At the VASP (PBE) level, Bi in Si(001) at +1.5% strain under Br at Δμ = −0.4 eV shows an E_surf of 0.678 J/m², a clearing potential Δμ_clear of -0.963 eV, an average surface stress of -0.0502 N/m, a chemical-potential margin to the nearest phase boundary of 0.52 eV and an energy of the segregated relative to the unsegregated state of -1.96 eV.
According to VASP (PBE), the (001) surface of Ge-containing Si at −3.5% strain and a relative Cl chemical potential of −0.31 eV has an E_surf of 0.689 J/m², a clearing potential Δμ_clear of -0.796 eV, a chemical-potential margin to the nearest phase boundary of 0.49 eV and an energy of the segregated relative to the unsegregated state of -0.0415 eV.
According to VASP (PBE), Bi-doped Ge(001) in Sb ambient (Δμ_Sb = −0.42 eV) has an E_surf of 0.612 J/m², a clearing potential Δμ_clear of -0.635 eV, a chemical-potential margin to the nearest phase boundary of 0.22 eV and an energy of the segregated relative to the unsegregated state of -1.47 eV.